Q: What does LDA give for FeV$_3$Nb$_2$ (R$\bar{3}$m) (ε$_{biax}$ = -0.8% in the (0001) plane)?
A: The density of states within about 0.2 eV of the Fermi level is 0.960 states/eV per atom.

Q: What does rev-vdW-DF2 give for CO$_2$ (Pbcn) (remark: doubtful)?
A: The hole mass (harmonic mean over directions) is 3.179 m_e.

Task: estimate the PET-OMat-S (machine-learned potential) result for PdCuN$_2$ (I$\bar{4}$2d).
Answer: elastic constant C11 149.3 GPa, elastic constant C12 184.8 GPa, elastic constant C13 151.1 GPa, elastic constant C33 146.2 GPa and elastic constant C44 15.99 GPa

Task: estimate the r2SCAN result for Y$_4$SeO$_2$ (R$\bar{3}$m) (+1% biaxial (11$\bar{2}$0) strain at constant perpendicular cell length).
Answer: mean distance to the nearest neighbour 2.504 Å, shortest distance from O to its first shell of neighbours 2.378 Å and longest distance from O to its first shell of neighbours 2.598 Å

Task: estimate the r2SCAN result for ordered Mg$_{0.25}$Hg$_{0.75}$S (R3m) (ε$_{biax}$ = +0.8% in the (0001) plane).
Answer: energy relative to the unstrained cell 0.925 meV/atom and mean in-plane stress, positive in tension 0.760 GPa

Task: estimate the PBEsol result for Sn$_2$Sb$_2$O$_7$ (C2/m).
Answer: volume 13 Å³ per atom

Q: What does rSCAN give for B$_3$Sb$_2$As (P3m1)?
A: The mean electron effective mass is 0.30 electron masses.

Task: estimate the SG4 result for Ti6Ga2O (Fm-3m).
Answer: longitudinal speed of sound in a polycrystal 6.332 km/s, transverse speed of sound in a polycrystal 3.251 km/s and elastic Debye temperature 445.1 K